First-principles data

F6 Th1 Tl2 (P-62m) by DFT (r2SCAN) -> density ρ 7.98 g/cm3, E$_{compound}$ − E$_{competing}$ phases 0 meV atom⁻¹, cohesive energy 5.06 eV atom⁻¹
tungsten(III) chloride (R-3c) by r2SCAN+U -> volume 22.9 Å³/atom
F1 Lu1 O2 Pb1 (Pnma) by r2SCAN+rVV10 -> volume 15.9 Å³/atom
cubic SrTcO$_{3}$, bands: r2scan, kelvin: 1200 by r2SCAN+DMFT on the frontier bands at 1200 K, paramagnetic -> paramagnetic DMFT energy gap in a low-energy model of the frontier bands 1.3 eV, persistent local magnetic moment along one axis in the paramagnetic state (frontier-band DMFT) 2.8 μ_B, instantaneous local magnetic moment along one axis from DMFT on the frontier bands 2.87 μ_B
Tm5Al2Ge (Fmmm) by DFT (r2SCAN) -> volume 24.2 Å³/atom
Pb2BeF6 (P-3m1) by hybrid DFT (HSE06) -> E$_{form}$ -2.57 eV atom⁻¹
Li5 Mn4 O10 (P1), temperature: 1600 by PET-OMat, by classical dynamics at 300 K -> linear thermal expansion coefficient at 300 K from molecular dynamics with a universal interatomic potential 18.5 10⁻⁶/K
Cu1 Nb3 Re2 Ti2 (P4/mmm) by DFT (r2SCAN) -> maximum local magnetic moment 0.21 μ_B, spontaneous magnetization 0.07 T, magnitude of the spin polarization at the Fermi level 10 %, FM stabilisation energy against the most favourable competing order 1 meV per magnetic atom